According to optB88-vdW, Hg4S2SeTe (I-4) has a volume per atom of 30.0 A^3/atom. At the r2SCANh level, Cd1 Pb1 S1 Se1 (R3m, rhombohedral) shows a calculated bandgap of 1.66 eV. At the MS-B86bl level, L12 PtPd3 (Pm-3m) (-1% biaxial strain in the (001) plane) shows a volume per atom of 14.6 A^3/atom. According to r2SCAN, ScCd2BiO6 (R3) has a ρ of 7.369 g/cm^3, an average distance from each atom to its closest neighbor of 2.108 Å, an a of 5.584 Å, a unit-cell parameter c of 14.39 Å and an average distance from the Cd site to its 3 nearest neighbors of 2.222 Å.